Simulation summary

- Nb₅Pd₄Si₄ (niobium palladium silicide) (I4/m): r2SCAN meta-GGA volume 15.4 Å³/atom
- Sr₃Pd₂Sb₄ (strontium palladium antimonide) (C2/m), 121Sb Mössbauer spectrum: r2SCAN+rVV10 site-averaged isomer shift δIS (rel. to InSb) 0.54 mm/s
- La-Al-Sn compound La₆AlSn (P4/mmm): r2SCAN meta-GGA bulk modulus B0 41 GPa
- Pr2Ta2O7Cl2 (C2/m): r2SCAN meta-GGA shear elastic modulus 63.0 GPa, Young modulus 164 GPa, Poisson's ratio (μ) 0.30, ρ 7.08 g/cc, incompressibility K 134 GPa, universal anisotropy 0.81
- NiMnIn2O6 (P21/c): r2SCAN+U net magnetization 0.50 μB per atom
- CeZnSbN (P4/nmm): r2SCAN meta-GGA volume 20.2 Å³/atom
- Cu2ZnGeTe4 (I-4): r2SCAN+rVV10 stiffness coefficient c16 0.5 GPa
- K₂Au₂NpSe₄ (potassium gold neptunium selenide) (C2/m): r2SCAN+rVV10 density of states effective mass for electrons 4.6 m_e, effective conduction band density of states (300 K) 2.5e+20 per cm³, energy of the next same-spin conduction band above the lowest conduction band 0.03 eV, effective mass (holes) 0.93 m_e, valence-band density-of-states effective mass 2.2 m_e, NV (300 K) 8.1e+19 per cm³